We ran r²SCAN, from the Fermi surface on LaPdGe2 (Cmcm) and found that its mean intraband plasma frequency is 4.26 eV.
We ran r²SCAN, from the Fermi surface on ZrTa2Al4 (I4/mmm) and found that its mean intraband plasma frequency is 2.24 eV.
When Al5Cu3Sr (Pnma) is calculated with r²SCAN, from the Fermi surface, the mean intraband plasma frequency is 4.01 eV.
When Ir6LaSi4 (P-6m2) is calculated with r²SCAN, from the Fermi surface, the mean intraband plasma frequency is 2.63 eV.
We ran r²SCAN, from the Fermi surface on AlRh5Ti2 (Pbam) and found that its mean intraband plasma frequency is 2.96 eV.
When C2HfTi (R-3m) is calculated with r²SCAN, from the Fermi surface, the mean intraband plasma frequency is 3.79 eV.
We ran r²SCAN, from the Fermi surface on Al3CoLu2 (P63/mmc) and found that its mean intraband plasma frequency is 2.40 eV.
When Co5Pt4 (I4/mmm) is calculated with r²SCAN, from the Fermi surface, the mean intraband plasma frequency is 5.55 eV.